compound	method	remark	ideal work of separation [J/m²]
film of rhombohedral PdCoO2(0001) on trigonal CaCd2P2(0001)	r2SCAN+rVV10	this method failed a lab check: work of separation	2.58